Simulation summary

Calculations on a substitutional Re impurity at the Ga site in GaAs (lowest-energy configuration for each charge state) with DFT-HSE06 yield a formation energy change ΔE_form of the defect in charge state 0 for a -1.5% hydrostatic change in cell volume of -8 meV, a formation energy change ΔE_form of the defect in charge state 0 for a +1.5% hydrostatic change in cell volume of 9 meV, a change in defect formation energy at -2% biaxial strain in the (001) plane for charge state 0 of -16 meV, a change in defect formation energy at +2% biaxial strain in the (001) plane for charge state 0 of 11 meV, a formation energy relative to the unstrained crystal at -1% strain under [110] uniaxial stress, defect charge 0 of -4 meV and a formation energy relative to the unstrained crystal at +1% strain under [110] uniaxial stress, defect charge 0 of 3 meV.
With DFT-HSE06, we obtain for a substitutional Al impurity at the La site complexed with a substitutional Zr impurity at the La site in hexagonal La2O3 in P-3m1, trigonal (lowest-energy configuration for each charge state) (remark: not checked against measurements) a change in defect formation energy at -1.5% volumetric strain under hydrostatic deformation, charge state -1, Fermi level at the VBM of -79 meV, a change in defect formation energy at +1.5% volumetric strain under hydrostatic deformation, charge state -1, Fermi level at the VBM of 42 meV, a strain-induced shift in formation energy under -2% in-plane biaxial strain on (001), q = -1, E_F = E_VBM of -530 meV, a strain-induced shift in formation energy under +2% in-plane biaxial strain on (001), q = -1, E_F = E_VBM of 234 meV, a formation energy at -1% strain under [100] uniaxial stress relative to the unstrained crystal, charge state -1, energetically most favourable orientation, Fermi level at the valence band maximum of -106 meV and a formation energy at +1% strain under [100] uniaxial stress relative to the unstrained crystal, charge state -1, energetically most favourable orientation, Fermi level at the valence band maximum of -53 meV.
With DFT-HSE06, we obtain for a substitutional Ti impurity at the Si site complexed with H at an interstitial site in beta-Si3N4 in P6_3/m, hexagonal (lowest-energy configuration for each charge state) (remark: the supercell may bias an open shell's anisotropy; not checked against measurements) a formation energy change ΔE_form of the defect in charge state 0 for a -1.5% hydrostatic change in cell volume of 248 meV, a formation energy change ΔE_form of the defect in charge state 0 for a +1.5% hydrostatic change in cell volume of -248 meV, a change in defect formation energy at -2% biaxial strain in the (001) plane for charge state 0 of 371 meV, a change in defect formation energy at +2% biaxial strain in the (001) plane for charge state 0 of -431 meV, a strain-induced shift in formation energy for the lowest-energy defect orientation, uniaxial stress along [100], -1% strain, q = 0 of -19 meV and a strain-induced shift in formation energy for the lowest-energy defect orientation, uniaxial stress along [100], +1% strain, q = 0 of -131 meV.
Calculations on C on B's site next to C on B's site in BN in F-43m (in its lowest form at each charge) with DFT-HSE06 (remark: not checked against measurements) yield a formation energy change ΔE_form of the defect in charge state 0 for a -1.5% hydrostatic change in cell volume of 89 meV, a formation energy change ΔE_form of the defect in charge state 0 for a +1.5% hydrostatic change in cell volume of -92 meV, a formation energy shift for q = 0 under -2% in-plane biaxial strain on (001), energetically preferred orientation of 13 meV, a formation energy shift for q = 0 under +2% in-plane biaxial strain on (001), energetically preferred orientation of -282 meV, a strain-induced shift in formation energy for the lowest-energy defect orientation, uniaxial stress along [110], -1% strain, q = 0 of -83 meV and a strain-induced shift in formation energy for the lowest-energy defect orientation, uniaxial stress along [110], +1% strain, q = 0 of -100 meV.
Calculations on a substitutional N impurity at the O site complexed with a substitutional Ta impurity at the Hf site in ferroelectric orthorhombic HfO2 (lowest-energy configuration for each charge state) with DFT-HSE06 (remark: the supercell may bias an open shell's anisotropy; not checked against measurements) yield a change in defect formation energy at -1.5% volumetric strain under hydrostatic deformation, charge state +1, Fermi level at the VBM of -40 meV, a change in defect formation energy at +1.5% volumetric strain under hydrostatic deformation, charge state +1, Fermi level at the VBM of 31 meV, a strain-induced shift in formation energy under -2% in-plane biaxial strain on (001), q = +1, E_F = E_VBM of -73 meV, a strain-induced shift in formation energy under +2% in-plane biaxial strain on (001), q = +1, E_F = E_VBM of 43 meV, a strain-induced shift in formation energy for charge state q = +1 with E_F at the valence band maximum, uniaxial stress along [100], ε = -1% of 6 meV and a strain-induced shift in formation energy for charge state q = +1 with E_F at the valence band maximum, uniaxial stress along [100], ε = +1% of -12 meV.
Calculations on a substitutional Fe impurity at the Ga site complexed with a substitutional Li impurity at the Ga site in GaN (lowest-energy configuration for each charge state) with DFT-HSE06 (remark: not checked against measurements) yield a change in defect formation energy at -1.5% volumetric strain under hydrostatic deformation, charge state -1, Fermi level at the VBM of 33 meV, a change in defect formation energy at +1.5% volumetric strain under hydrostatic deformation, charge state -1, Fermi level at the VBM of -46 meV, a strain-induced shift in formation energy under -2% in-plane biaxial strain on (001), q = -1, E_F = E_VBM of -16 meV, a strain-induced shift in formation energy under +2% in-plane biaxial strain on (001), q = -1, E_F = E_VBM of -247 meV, a formation energy at -1% strain under [100] uniaxial stress relative to the unstrained crystal, charge state -1, energetically most favourable orientation, Fermi level at the valence band maximum of -40 meV and a formation energy at +1% strain under [100] uniaxial stress relative to the unstrained crystal, charge state -1, energetically most favourable orientation, Fermi level at the valence band maximum of -59 meV.
With DFT-HSE06, we obtain for a substitutional Li impurity at the Ga site complexed with a substitutional Zr impurity at the Ga site in beta-Ga2O3 in C2/m, monoclinic (lowest-energy configuration for each charge state) (remark: the supercell may bias an open shell's anisotropy; not checked against measurements) a formation energy change ΔE_form of the defect in charge state 0 for a -1.5% hydrostatic change in cell volume of 143 meV, a formation energy change ΔE_form of the defect in charge state 0 for a +1.5% hydrostatic change in cell volume of -152 meV, a change in defect formation energy at -2% biaxial strain in the (001) plane for charge state 0 of 343 meV, a change in defect formation energy at +2% biaxial strain in the (001) plane for charge state 0 of -420 meV, a formation energy relative to the unstrained crystal at -1% strain under [100] uniaxial stress, defect charge 0 of 63 meV and a formation energy relative to the unstrained crystal at +1% strain under [100] uniaxial stress, defect charge 0 of -66 meV.
With DFT-HSE06, we obtain for a C antisite on the Si site complexed with a Si monovacancy in zincblende SiC (lowest-energy configuration for each charge state) (remark: the spin is unsure; not checked against measurements) a formation energy change ΔE_form of the defect in charge state 0 for a -1.5% hydrostatic change in cell volume of -155 meV, a formation energy change ΔE_form of the defect in charge state 0 for a +1.5% hydrostatic change in cell volume of 135 meV, a formation energy shift for q = 0 under -2% in-plane biaxial strain on (001), energetically preferred orientation of -424 meV, a formation energy shift for q = 0 under +2% in-plane biaxial strain on (001), energetically preferred orientation of 53 meV, a strain-induced shift in formation energy for the lowest-energy defect orientation, uniaxial stress along [110], -1% strain, q = 0 of -110 meV and a strain-induced shift in formation energy for the lowest-energy defect orientation, uniaxial stress along [110], +1% strain, q = 0 of -3 meV.
Calculations on a substitutional Ga impurity at the Mg site complexed with a substitutional Ti impurity at the Mg site in MgO (lowest-energy configuration for each charge state) with DFT-HSE06 (remark: the supercell may bias an open shell's anisotropy; not checked against measurements) yield a change in defect formation energy at -1.5% volumetric strain under hydrostatic deformation, charge state +1, Fermi level at the VBM of 53 meV, a change in defect formation energy at +1.5% volumetric strain under hydrostatic deformation, charge state +1, Fermi level at the VBM of -49 meV, a change in defect formation energy at -2% biaxial strain in the (001) plane, most favorable orientation, charge state +1, Fermi level at the VBM of 121 meV, a change in defect formation energy at +2% biaxial strain in the (001) plane, most favorable orientation, charge state +1, Fermi level at the VBM of -69 meV, a formation energy at -1% strain under [110] uniaxial stress relative to the unstrained crystal, charge state +1, energetically most favourable orientation, Fermi level at the valence band maximum of 44 meV and a formation energy at +1% strain under [110] uniaxial stress relative to the unstrained crystal, charge state +1, energetically most favourable orientation, Fermi level at the valence band maximum of 5 meV.
With DFT-HSE06, we obtain for a substitutional Be impurity at the Al site complexed with an Al monovacancy in AlN (lowest-energy configuration for each charge state) (remark: the spin is unsure; the pair may not be bound; not checked against measurements) a change in defect formation energy at -1.5% volumetric strain under hydrostatic deformation, charge state -2, Fermi level at the VBM of 12 meV, a change in defect formation energy at +1.5% volumetric strain under hydrostatic deformation, charge state -2, Fermi level at the VBM of -32 meV, a strain-induced shift in formation energy under -2% in-plane biaxial strain on (001), q = -2, E_F = E_VBM of 330 meV, a strain-induced shift in formation energy under +2% in-plane biaxial strain on (001), q = -2, E_F = E_VBM of -533 meV, a formation energy at -1% strain under [100] uniaxial stress relative to the unstrained crystal, charge state -2, energetically most favourable orientation, Fermi level at the valence band maximum of 67 meV and a formation energy at +1% strain under [100] uniaxial stress relative to the unstrained crystal, charge state -2, energetically most favourable orientation, Fermi level at the valence band maximum of -108 meV.
With DFT-HSE06, we obtain for a substitutional Ag impurity complexed with H at an interstitial site in Si (lowest-energy configuration for each charge state) (remark: the spin is unsure) a formation energy change ΔE_form of the defect in charge state 0 for a -1.5% hydrostatic change in cell volume of 131 meV, a formation energy change ΔE_form of the defect in charge state 0 for a +1.5% hydrostatic change in cell volume of -130 meV, a strain-induced shift in formation energy for the lowest-energy defect orientation, uniaxial stress along [110], -1% strain, q = 0 of 27 meV and a strain-induced shift in formation energy for the lowest-energy defect orientation, uniaxial stress along [110], +1% strain, q = 0 of -82 meV.
With DFT-HSE06, we obtain for a substitutional N impurity at the O site complexed with a substitutional Nb impurity at the Sn site in rutile SnO2 (lowest-energy configuration for each charge state) (remark: not checked against measurements) a formation energy change ΔE_form of the defect in charge state 0 for a -1.5% hydrostatic change in cell volume of 1 meV, a formation energy change ΔE_form of the defect in charge state 0 for a +1.5% hydrostatic change in cell volume of 0 meV, a change in defect formation energy at -2% biaxial strain in the (001) plane for charge state 0 of 30 meV, a change in defect formation energy at +2% biaxial strain in the (001) plane for charge state 0 of -26 meV, a formation energy relative to the unstrained crystal at -1% strain under [100] uniaxial stress, defect charge 0 of 3 meV and a formation energy relative to the unstrained crystal at +1% strain under [100] uniaxial stress, defect charge 0 of -3 meV.
Calculations on a substitutional C impurity at the O site complexed with a substitutional Ti impurity at the Zr site in monoclinic ZrO2 in P2_1/c, monoclinic (lowest-energy configuration for each charge state) with DFT-HSE06 (remark: not checked against measurements) yield a change in defect formation energy at -1.5% volumetric strain under hydrostatic deformation, charge state +2, Fermi level at the VBM of -57 meV, a change in defect formation energy at +1.5% volumetric strain under hydrostatic deformation, charge state +2, Fermi level at the VBM of 29 meV, a strain-induced shift in formation energy under -2% in-plane biaxial strain on (001), q = +2, E_F = E_VBM of -262 meV, a strain-induced shift in formation energy under +2% in-plane biaxial strain on (001), q = +2, E_F = E_VBM of 51 meV, a strain-induced shift in formation energy for charge state q = +2 with E_F at the valence band maximum, uniaxial stress along [100], ε = -1% of -13 meV and a strain-induced shift in formation energy for charge state q = +2 with E_F at the valence band maximum, uniaxial stress along [100], ε = +1% of 8 meV.
With DFT-HSE06, we obtain for Mg on C's site next to a vacancy of C in C in Fd-3m (in its lowest form at each charge) (remark: the spin is unsure) a formation energy change ΔE_form of the defect in charge state 0 for a -1.5% hydrostatic change in cell volume of 267 meV, a formation energy change ΔE_form of the defect in charge state 0 for a +1.5% hydrostatic change in cell volume of -271 meV, a formation energy shift for q = 0 under -2% in-plane biaxial strain on (001), energetically preferred orientation of 556 meV, a formation energy shift for q = 0 under +2% in-plane biaxial strain on (001), energetically preferred orientation of -697 meV, a strain-induced shift in formation energy for the lowest-energy defect orientation, uniaxial stress along [110], -1% strain, q = 0 of 118 meV and a strain-induced shift in formation energy for the lowest-energy defect orientation, uniaxial stress along [110], +1% strain, q = 0 of -204 meV.
With DFT-HSE06, we obtain for a substitutional vanadium impurity at the Si site in sinoite (Si2N2O) (lowest-energy configuration for each charge state) (remark: not checked against measurements) a change in defect formation energy at -1.5% volumetric strain under hydrostatic deformation, charge state +1, Fermi level at the VBM of 27 meV, a change in defect formation energy at +1.5% volumetric strain under hydrostatic deformation, charge state +1, Fermi level at the VBM of -43 meV, a strain-induced shift in formation energy under -2% in-plane biaxial strain on (001), q = +1, E_F = E_VBM of 14 meV, a strain-induced shift in formation energy under +2% in-plane biaxial strain on (001), q = +1, E_F = E_VBM of -154 meV, a strain-induced shift in formation energy for charge state q = +1 with E_F at the valence band maximum, uniaxial stress along [100], ε = -1% of 12 meV and a strain-induced shift in formation energy for charge state q = +1 with E_F at the valence band maximum, uniaxial stress along [100], ε = +1% of -16 meV.
With DFT-HSE06, we obtain for a substitutional Ti impurity at the Zn site in ZnTe (lowest-energy configuration for each charge state) (remark: not checked against measurements) a change in defect formation energy at -1.5% volumetric strain under hydrostatic deformation, charge state +1, Fermi level at the VBM of 57 meV, a change in defect formation energy at +1.5% volumetric strain under hydrostatic deformation, charge state +1, Fermi level at the VBM of -54 meV, a change in defect formation energy at -2% biaxial strain in the (001) plane, most favorable orientation, charge state +1, Fermi level at the VBM of 98 meV, a change in defect formation energy at +2% biaxial strain in the (001) plane, most favorable orientation, charge state +1, Fermi level at the VBM of 9 meV, a formation energy at -1% strain under [110] uniaxial stress relative to the unstrained crystal, charge state +1, energetically most favourable orientation, Fermi level at the valence band maximum of 58 meV and a formation energy at +1% strain under [110] uniaxial stress relative to the unstrained crystal, charge state +1, energetically most favourable orientation, Fermi level at the valence band maximum of 4 meV.
With DFT-HSE06, we obtain for a substitutional Be impurity at the Ga site complexed with H at an interstitial site in CuAu-type In0.5Ga0.5As (alloy with ordered site occupancies, energetically preferred defect structure taken separately for each charge) (remark: not checked against measurements) a formation energy change ΔE_form of the defect in charge state 0 for a -1.5% hydrostatic change in cell volume of -4 meV, a formation energy change ΔE_form of the defect in charge state 0 for a +1.5% hydrostatic change in cell volume of 2 meV, a change in defect formation energy at -2% biaxial strain in the (001) plane for charge state 0 of 11 meV, a change in defect formation energy at +2% biaxial strain in the (001) plane for charge state 0 of -30 meV, a formation enthalpy change of the defect in charge state 0 with uniaxial loading along the tetragonal-cell [100] direction to -1% strain, preferred orientation of -18 meV and a formation enthalpy change of the defect in charge state 0 with uniaxial loading along the tetragonal-cell [100] direction to +1% strain, preferred orientation of -31 meV.
Calculations on C on O's site next to W on Hf's site in HfZrO4 in Pc (an ordered alloy, in its lowest form at each charge) with DFT-HSE06 (remark: not checked against measurements) yield a formation energy change ΔE_form of the defect in charge state 0 for a -1.5% hydrostatic change in cell volume of -11 meV, a formation energy change ΔE_form of the defect in charge state 0 for a +1.5% hydrostatic change in cell volume of 2 meV, a change in defect formation energy at -2% biaxial strain in the (001) plane for charge state 0 of -25 meV, a formation energy relative to the unstrained crystal at -1% strain under [100] uniaxial stress, defect charge 0 of 4 meV and a formation energy relative to the unstrained crystal at +1% strain under [100] uniaxial stress, defect charge 0 of -12 meV.